A Ru atom (bonded to 1 Si at 2.50 Å and 11 Ru at 2.61 to 2.76 Å; bonded to the added Si; 2.1 Å into the electrode from the electrode's outer plane) at Si on Ru's site (in the electrode's outer plane) in a stack of Ru(0001)–amorphous SiO2–Ru(0001) junction with O added at an areal density of 1.1 nm⁻² was studied in PBEsol ΔSCF on r2SCAN geometries (remark: atoms' shifts narrowly missed their lab check; one small model of the interface), where its ΔEB(Ru 3d) relative to the same atom in the defect-free system equals -0.22 eV, its initial-state component of the Ru 3d CLS vs. the same atom in the defect-free cell equals -0.25 eV and its final-state term of ΔEB(Ru 3d) relative to the same atom in the defect-free model equals 0.03 eV.